Formula; Space group; System; Theory; Remark; Result; measured
Rh3Ga2Al2; R-3m; (0001) surface, 13.5 Å film; WC; doubtful: it includes the strain energy of another functional's geometry; surface energy 1.29 J/m2; -
Sc2Mn2Ga2C; C2/m; (0 1 0) surface, 4.9 Å film; DFT-r2SCAN; -; work function 3.77 eV; -
ZrTeS4; C2/m; -; HSE06+D3; -; calculated band gap 1.50 eV; -
Fe3As; Pm-3n; Pb atom occupying an As lattice site (PbAs), 1 in 8; DFT-r2SCAN; -; "density of states within about 0.4 eV of the Fermi level 0.539 states/eV per atom; spin polarisation near the Fermi level -39.32 %; net spin moment of the cell 64.05 μB; largest spin moment on one atom 2.797 μB"; -
V4Ru3Co; P4/mmm; (1 1 0) surface, 10.5 Å film; DFT-PBEsol; -; "density of states within about 0.2 eV of the Fermi level 1.114 states/eV per atom; spin polarisation near the Fermi level 1.18 %; largest spin moment on one atom 0.627 μB"; -
WRu5Si4; P4/mmm; neutral Ru vacancy (8-fold site), 40-atom cell, from the pure elements; DFT-PBEsol; -; formation energy 2.53 eV; -
YSeO3F; P2_1/c; (0 0 1) surface, 3.5 Å film; SevenNet-0+D3(BJ) (machine-learned potential); -; surface energy 0.48 J/m2; -
MnCo4Ge6; I-42m; -; DFT-HSE06; -; magnetic moment 0.50 μB/atom; -
1T-TiS2; -; Ge atom occupying a Ti lattice site (GeTi), 1 in 9; r2SCAN+D3(BJ); -; "lattice constant a 3.414 Å; lattice constant c 5.708 Å; mean distance from the doped site to its 6 nearest neighbours 2.397 Å; change in volume per atom 0.837 %"; -
Ti3MoAl2; P-3m1; (10-10) surface, 11.6 Å film; DFT-HSE06; -; work function 4.01 eV; -
WPt2Si3; Pmc2_1; -; DFT-PBEsol; -; formation energy -0.59 eV/atom; -
Heusler MnCo2Ge; -; As atom occupying a Co lattice site (AsCo), 25% As; DFT-r2SCAN; -; "mean distance from the doped site to its 8 nearest neighbours 2.660 Å; change in volume per atom 16.34 %"; -
NaSrCuF6; P312; neutral Cu self-interstitial (Cu_i), 27-atom cell; DD-r2SCANH; -; "net spin moment of the cell 5 μB; largest spin moment on one atom 1.169 μB"; -
Al2O3; C2/c; -; MACE-MPA-0 (machine-learned potential); -; formation energy -3.07 eV/atom; Al2O3 (α, R-3c): formation enthalpy -1675.7 kJ/mol
Mg3RhPd2Ga3; P-62m; Sn atom occupying a Mg lattice site (SnMg), 1 in 9; PET-OMat-S (machine-learned potential); -; substitution energy 0.50 eV; -
Al5P3As2; C2; neutral P vacancy (site 1 of 2), 30-atom cell; evGW0@r2SCAN; -; calculated gap between filled and empty levels 0.996 eV; -